Formula	Space group	System	Functional	Remark	Result
Ni2Cu3 (10-11)	R-3m	d_slab = 4.4 Å	PET-OMat-S (machine-learned potential)	-	surface energy per unit area 2.01 J m-2
Ge2MoCrTe6	R3	2D sheet, 2 ML	GGA-PBE	-	net magnetization 0.56 μ_B/atom
Ga2TeSe	-	sheet	GGA-PBEsol	doubtful	ionisation energy 5.43 eV
Fe3Co2Ni	P4/mmm	-	MEAM (force field)	-	incompressibility 201 GPa
TiSnO4	Cmmm	-	GGA-PBE	-	formation energy per atom -2.28 eV per atom
gallium trifluoride	R-3c	Cd substituting for Ga, 1-in-8 replacement	GGA-PBEsol	-	M_tot per cell 1 μ_B; largest atomic spin magnetic moment 0.174 μ_B
Cd6TeSSe4	Cm	-	r²SCAN	-	average volume per atom 29.3 Å³ per atom
In2AlGaO6	R3	-	GGA-PBEsol	-	effective mass of electrons 0.23 mₑ
chalcopyrite ZGP	I-42d	neutral Ge-on-Zn antisite defect, 32-atom cell, μi = μi(pure element)	LDA	doubtful: it includes the strain energy of another functional's geometry	formation enthalpy 1.95 eV
Sc4YN5	C2/m	-	HSEsol	-	theoretical width of the largest electronic gap close to EF 0.884 eV; theoretical highest occupied to lowest unoccupied eigenvalue gap 0.884 eV
AuCdSb	F-43m	-	PET-OMat-S (machine-learned potential)	-	formation energy per atom -0.04 eV per atom
CdHg2Se3	P3m1	(11-20) surface, 4.3 Å film	GGA-PBEsol	-	ionisation energy 5.45 eV